DFT results

Within crystal optics for second-harmonic generation (r2SCAN+rVV10's bands, shifted to HSE06's gap), NaCaAs (F-43m) (wavelength: 2090) is found to have a refractive-index anisotropy at 2090 nm of 0.000.